Calculated properties

hybrid DFT (HSE06) predicts that Hf2CN [#51] has a theoretical bandgap energy of 0.00 eV.